DFT results

* Y₂HfN₃ (Immm): DFT-r2SCAN theoretical density 8.22 g/cm³, energy above the convex hull of competing phases 22 meV/atom, atomisation energy per atom 6.79 eV/atom, density of states at the Fermi level 0.18 per eV per atom
* LiMnS₂ (Pnnm): DFT-r2SCAN theoretical density 3.22 g/cm³, energy above the convex hull of competing phases -21 meV/atom, atomisation energy per atom 3.84 eV/atom
* Tl2BiSbS4 (Pm): DFT-r2SCAN theoretical density 6.66 g/cm³, atomisation energy per atom 3.03 eV/atom
* cubic barium calcium tungsten oxide: DFT-r2SCAN theoretical density 6.65 g/cm³, energy above the convex hull of competing phases -67 meV/atom, atomisation energy per atom 6.19 eV/atom
* Cs₂Sn₂O₃ (I2₁3): r2SCAN+rVV10 theoretical density 5.18 g/cm³, energy above the convex hull of competing phases -47 meV/atom, atomisation energy per atom 4.06 eV/atom [experiment: Cs2Sn2O3 (orthorhombic, Pnma): density = 4.84 g/cm³]
* Cd₂ZnTe₃ (Imm2): r2SCAN+rVV10 theoretical density 5.77 g/cm³, energy above the convex hull of competing phases 6 meV/atom, atomisation energy per atom 2.49 eV/atom
* VMo11 (Immm): DFT-r2SCAN theoretical density 9.92 g/cm³, energy above the convex hull of competing phases 1 meV/atom, atomisation energy per atom 5.59 eV/atom, density of states at the Fermi level 0.54 per eV per atom
* Cs4W3Mo3O20 (C2): DFT-r2SCAN theoretical density 4.77 g/cm³, energy above the convex hull of competing phases 22 meV/atom, atomisation energy per atom 5.64 eV/atom
* Cs₂AgRhF₆ (Fm3̄m): r2SCAN+rVV10 theoretical density 5.81 g/cm³, energy above the convex hull of competing phases -49 meV/atom, atomisation energy per atom 3.90 eV/atom
* NiAs-type zirconium monotelluride: r2SCAN+rVV10 theoretical density 7.60 g/cm³, atomisation energy per atom 5.20 eV/atom, density of states at the Fermi level 0.369 per eV per atom
* Li4MnOF4 (P4/nmm): r2SCAN+U theoretical density 3.24 g/cm³, energy above the convex hull of competing phases 38 meV/atom
* Pt₂ZrSe₆ (P3̄1m): r2SCAN+rVV10 theoretical density 7.31 g/cm³, energy above the convex hull of competing phases 97 meV/atom, atomisation energy per atom 4.55 eV/atom
* elemental tin (Fm3̄m): r2SCAN+rVV10 theoretical density 7.35 g/cm³, atomisation energy per atom 3.28 eV/atom, density of states at the Fermi level 0.501 per eV per atom [experiment: Sn (β (white), I41/amd): density = 7290 kg/m³, or 7.29 g/cm³ (293 K); Sn (β, I41/amd): cohesive energy = 302.1 kJ/mol (atomisation enthalpy at 298 K)]
* CuMo₃Te₄ (P1̄): DFT-r2SCAN theoretical density 7.59 g/cm³, energy above the convex hull of competing phases 53 meV/atom, atomisation energy per atom 3.94 eV/atom, density of states at the Fermi level 0.40 per eV per atom
* CdIn₂Te₂ (Cmc2₁): r2SCAN+rVV10 theoretical density 5.89 g/cm³, energy above the convex hull of competing phases 122 meV/atom, atomisation energy per atom 2.59 eV/atom
* SrPdO₂ (P4/mmm): DFT-PBEsol theoretical density 6.81 g/cm³, density of states at the Fermi level 0.62 per eV per atom
* Sc₃Be₃SiAs (R3m): r2SCAN+rVV10 theoretical density 3.52 g/cm³, energy above the convex hull of competing phases 92 meV/atom, atomisation energy per atom 4.69 eV/atom, density of states at the Fermi level 0.30 per eV per atom
* GaNbOCl₅ (P1̄): r2SCAN+D4 theoretical density 2.70 g/cm³
* GeS2 (P42/nmc): DFT-r2SCAN theoretical density 3.25 g/cm³, energy above the convex hull of competing phases 40 meV/atom, atomisation energy per atom 3.62 eV/atom [experiment: GeS2 (orthorhombic, Fdd2): density = 3.01 g/cm³; GeS2 (phase not stated): cohesive energy = 3.63 eV per atom (heats of formation)]
* Ba₂MgCd₂As₄ (C2/m): r2SCAN+rVV10 theoretical density 5.68 g/cm³, atomisation energy per atom 3.17 eV/atom
* TaNb4Sb2Te2 (C2/m): r2SCAN+rVV10 theoretical density 9.01 g/cm³, energy above the convex hull of competing phases 10 meV/atom, atomisation energy per atom 5.48 eV/atom, density of states at the Fermi level 0.51 per eV per atom
* CuAu-type LiBi: r2SCAN+rVV10 theoretical density 7.63 g/cm³, atomisation energy per atom 2.49 eV/atom, density of states at the Fermi level 0.305 per eV per atom [experiment: density = 7.43 g/cm³ (tetragonal, X-ray)]
* copper chromium disulfide (R3m): r2SCAN+rVV10 theoretical density 4.62 g/cm³, energy above the convex hull of competing phases 14 meV/atom, atomisation energy per atom 4.28 eV/atom
* Pa7Fe (Cmcm): DFT-r2SCAN theoretical density 14.95 g/cm³, energy above the convex hull of competing phases 32 meV/atom, atomisation energy per atom 6.14 eV/atom, density of states at the Fermi level 1.54 per eV per atom